Computed values

Crystal & Space group & System & Method & αL(300 K) from MD with a universal MLIP [ppm/K] \\
\hline
Mg1 N2 Ta1 & Cmcm, #63 & temperature: 1600 & PET-MAD, by classical dynamics at 300 K & 10.5 \\